Computed values

MoZn3Ga3 [R-3m, #166] by PET-MAD-S 1.6 (machine-learned potential) -> G_VRH 63.03 GPa, E_Hill 155.6 GPa, elastic constant C11 199.3 GPa, elastic constant C12 68.91 GPa, elastic constant C13 41.68 GPa, elastic constant C33 178.5 GPa
Ta2CB [P-6m2, #187] by MACE-MPA-0 (machine-learned potential) -> G_VRH 41.97 GPa, E_Hill 118.2 GPa, Poisson's ratio (Hill) 0.408
Mn2HgSeTe2 [Cm, #8] by MACE-MPA-0 (machine-learned potential) (remark: not the ground state) -> G_VRH 12.86 GPa, E_Hill 34.83 GPa, Poisson's ratio (Hill) 0.354, longitudinal sound speed in the polycrystalline material 3.187 km/s, shear sound speed (polycrystalline) 1.516 km/s, Debye temperature from elastic constants 160.1 K
PdNi2Sn [P4/mmm] by PET-OMat-S (machine-learned potential) -> G_VRH 63.31 GPa, E_Hill 167.6 GPa, elastic constant C11 226.1 GPa, elastic constant C12 121.4 GPa, elastic constant C13 130.8 GPa, elastic constant C33 205.3 GPa
MoNi6In [P4/mmm, #123] by PET-OMat-S (machine-learned potential) -> G_VRH 77.77 GPa, E_Hill 204.4 GPa, elastic constant C11 261.0 GPa, elastic constant C12 147.3 GPa, elastic constant C13 145.1 GPa, elastic constant C33 251.1 GPa
Mg2CoPtCu4 [I4/mmm, #139] by SevenNet-l3i5 (machine-learned potential) (remark: not the ground state) -> G_VRH 48.09 GPa, E_Hill 129.1 GPa, elastic constant C11 218.5 GPa, elastic constant C12 73.05 GPa, elastic constant C13 120.4 GPa, elastic constant C33 165.6 GPa
In3Al2P4Sb [Imm2, #44] by PET-OMAD-S (machine-learned potential) -> G_VRH 29.54 GPa, E_Hill 76.98 GPa, Poisson's ratio (Hill) 0.303, Vickers hardness predicted by an empirical model 4.460 GPa, longitudinal sound speed in the polycrystalline material 4.930 km/s, shear sound speed (polycrystalline) 2.620 km/s
RbLaO2 [R-3m, #166] by PET-OMAD-S (machine-learned potential) -> G_VRH 60.06 GPa, E_Hill 147.0 GPa, elastic constant C11 180.2 GPa, elastic constant C12 50.57 GPa, elastic constant C13 12.26 GPa, elastic constant C33 294.6 GPa
Cs2SiH6 [Fm-3m] by MACE-MPA-0 (machine-learned potential) -> G_VRH 6.89 GPa, E_Hill 18.74 GPa, elastic constant C11 31.15 GPa, elastic constant C12 17.55 GPa, elastic constant C44 6.96 GPa, Poisson's ratio (Hill) 0.359
BaAsO3 [Fm-3m, #225] by vdW-DF2 -> G_VRH 58.23 GPa, E_Hill 149.4 GPa, Poisson's ratio (Hill) 0.283, longitudinal sound speed in the polycrystalline material 5.656 km/s, shear sound speed (polycrystalline) 3.111 km/s
K4H2O2BrCl [Pm] by DFT (PBEsol) -> G_VRH 6.78 GPa, E_Hill 18.16 GPa, Poisson's ratio (Hill) 0.340, longitudinal sound speed in the polycrystalline material 3.438 km/s, shear sound speed (polycrystalline) 1.694 km/s
Mg2SnGeAs4 [I-4] by PET-MAD-S 1.6 (machine-learned potential) -> G_VRH 25.11 GPa, E_Hill 65.21 GPa, elastic constant C11 78.03 GPa, elastic constant C12 42.53 GPa, elastic constant C13 43.96 GPa, elastic constant C33 69.07 GPa